Task: estimate the r2SCAN+rVV10 result for LaY3 (Pm-3m).
Answer: density 4.97 g/cm³, energy above competing phases 75 meV/atom, cohesive energy 4.24 eV/atom and states at Fermi level 1.38 per eV per atom

Task: estimate the DFT-PBEsol result for Mg2HfAl5B4 (#187).
Answer: density 4.04 g/cm³ and states at Fermi level 0.32 per eV per atom